Calculated properties

When O-site vacancy in 1:5 Ga:Zn amorphous oxide (cation atomic ratio) (site average) is calculated with DD-PBE0 + transition-state theory with r2SCAN prefactors (remark: a learned potential made the glass; not checked against measurements; in r2SCAN it would probably ionise first at most sites; a larger cell would probably lower r2SCAN's barrier at most sites), the log₁₀ Γv (Γv in s⁻¹), minimum-barrier vacancy hop, charge 0, T = 100 °C is -9.5, the log₁₀ Γv (Γv in s⁻¹), minimum-barrier vacancy hop, charge 0, T = 250 °C is -2.8 and the log₁₀ Γv (Γv in s⁻¹), minimum-barrier vacancy hop, charge 0, T = 400 °C is 0.9.

When amorphous indium gallium oxide (In:Ga = 1:5 in atomic ratio) with interstitial chlorine (site average) is calculated with r2SCAN + transition-state theory (remark: a learned potential made the glass; not checked against measurements; a lower hop is often missed; one hop doesn't show how mobile it is), the decimal logarithm of the per-second rate for Cl hopping to another site over the lowest barrier, charge -1, at 100 °C is -3.7, the decimal logarithm of the per-second rate for Cl hopping to another site over the lowest barrier, charge -1, at 250 °C is 1.1 and the decimal logarithm of the per-second rate for Cl hopping to another site over the lowest barrier, charge -1, at 400 °C is 3.7.